Calculated properties

[a test of r2SCAN+rVV10's magnetic order (no splitting calculated)] MnNb2S4 [Pnnm]: mean altermagnetic splitting in HSE06 = 0.000 eV
[DFT-PBE] double perovskite NbScBa₂O₆ [Fm3̄m, no. 225], compare: mixture: band gap in PBE = 2.74 eV